Simulation summary

r2SCAN predicts that the (210) surface of Ga3AlP4 (space group P-43m) (ending in half a plane of GaAl over 2 P, from the bulk band edges) has an E_vac − E_CBM of 3.6 eV.

HSE06 gives NaAg3O2(010) (space group Ibam, no. 72) (terminated by half a plane of Ag, with O beneath, from the bulk band edges) an E_vac − E_CBM of 3.9 eV.

r2SCAN predicts that Al7S10(11-20) (space group R32, no. 155) (S-terminated, with 2 S beneath, from the bulk band edges) has an E_vac − E_CBM of 3.1 eV.

HSE06 predicts that the (100) surface of BaSrMnWO6 (space group F-43m) (ending in O over BaSr, from the bulk band edges) has an E_vac − E_CBM of 0.8 eV.

HSE06 gives CuRuF7(101) (space group Imma, no. 74) (terminated by 2 F, with 2 F and 2 F beneath, from the bulk band edges) an E_vac − E_CBM of 7.4 eV.

HSE06 gives Sr6Te3SeS2(131) (space group C2/m, no. 12) (Sr6Te3SeS2-terminated, with Sr6Te3SeS2 beneath, from the bulk band edges) an E_vac − E_CBM of 2.2 eV.

HSE06 predicts that α-Al2O3(01-12) (space group R-3c, no. 167) (O-terminated, with Al beneath, from the bulk band edges) has an E_vac − E_CBM of -0.1 eV. Experimentally, Al2O3 (phase not stated) has an electron affinity of 1.92 eV.

r2SCAN+rVV10 gives the (110) surface of Cd3BeTe4 (space group I-42m) (ending in CdBeTe2 over Te, from the bulk band edges) an E_vac − E_CBM of 3.9 eV.

HSE06 predicts that a (11-23)-oriented surface of YAB (YAl3(BO3)4) (O-terminated, with half a plane of O, Y (out of YO), half a plane of B, half a plane of O, half a plane of O, AlBO (out of Al2BO), O (out of 3 O) and O beneath, from the bulk band edges) has an E_vac − E_CBM of 1.0 eV.

r2SCAN+rVV10 gives Rb2AgNbS4(010) (space group Fddd, no. 70) (terminated by 2 S, with Rb2AgNb beneath, from the bulk band edges) an E_vac − E_CBM of 3.2 eV.

r2SCAN+rVV10 predicts that the (110) surface of Cs3CdCl5 (space group I4/mcm) (ending in half a plane of Cs2Cl2 over CsCl2, from the bulk band edges) has an E_vac − E_CBM of 2.1 eV.

r2SCAN gives the (1-10) surface of LaBN2 (space group P-1) (ending in N over B2N, from the bulk band edges) an E_vac − E_CBM of 1.8 eV.

r2SCAN predicts that AgInS2(100) (space group Pna2_1, no. 33) (AgInS2-terminated, with AgInS2 and AgInS2 beneath, from the bulk band edges) has an E_vac − E_CBM of 5.2 eV.

r2SCAN predicts that Ba2MgB6O12(10-11) (space group R-3, no. 148) (O-terminated, with O and 2 B beneath, from the bulk band edges) has an E_vac − E_CBM of 0.9 eV.

r2SCAN gives the (100) surface of PtSe (space group P42/mmc) (ending in half a plane of PtSe2 over Pt, from the bulk band edges) an E_vac − E_CBM of 5.6 eV.

r2SCAN gives ordered Ba1.5Ca0.5Sn(110) (space group Ibam, no. 72) (Sn-terminated, with Ba beneath, from the bulk band edges) an E_vac − E_CBM of 2.5 eV.

HSE06 predicts that the (001) surface of La4Bi2S9 (space group Pnma) (ending in S over Bi, from the bulk band edges) has an E_vac − E_CBM of 3.6 eV.

HSE06 predicts that CsRb2SiF7(110) (space group P4/mbm, no. 127) (terminated by half a plane of Cs2F2, with Rb beneath, from the bulk band edges) has an E_vac − E_CBM of -0.9 eV.

HSE06 predicts that the (010) surface of MnFeO(BO3) (space group Pnma) (ending in MnFeO(BO3) over MnFeO(BO3), from the bulk band edges) has an E_vac − E_CBM of 3.4 eV.

HSE06 predicts that the (100) surface of BaLaCuO2(BO3) (space group P4bm) (ending in half a plane of O over O, from the bulk band edges) has an E_vac − E_CBM of 3.8 eV.

r2SCAN gives the (001) surface of Ca5Cu6O12 (space group P2/c) (ending in half a plane of Cu over O and Ca, from the bulk band edges) an E_vac − E_CBM of 4.2 eV.

r2SCAN gives the (001) surface of Zn3Mn3O8 (space group C2/m) (ending in Mn over Zn, from the bulk band edges) an E_vac − E_CBM of 2.4 eV.

HSE06 gives Ba2VN3(010) (space group Cmce, no. 64) (Ba-terminated, with N beneath, from the bulk band edges) an E_vac − E_CBM of -0.1 eV.

HSE06 predicts that cubic K2TeCl6(211) (terminated by half a plane of Cl, with KTeCl (out of K2TeCl2) and 4 Cl beneath, from the bulk band edges) has an E_vac − E_CBM of 3.5 eV.